Calculations on Ba2GaO3Cl (space group P4/nmm) with r2SCAN+D3(BJ) yield a harmonic mean of the directional hole effective masses of 1.686 m_e.
Calculations on LiTiPdGa (space group F-43m) with SOGGA yield a harmonic mean of the directional hole effective masses of 1.023 m_e, a G<sub>H</sub> of 72.08 GPa, a VRH-averaged elastic modulus E of 183.2 GPa, a C<sub>11</sub> of 179.7 GPa and a C<sub>12</sub> of 109.9 GPa.
With PBEsol+D3, we obtain for BaAu<sub>2</sub>SnSe<sub>4</sub> (space group I222) a harmonic mean of the directional hole effective masses of 0.492 m_e.
With DFT-r2SCAN, we obtain for SnGeSeTe (space group P4mm) a harmonic mean of the directional hole effective masses of 0.106 m_e.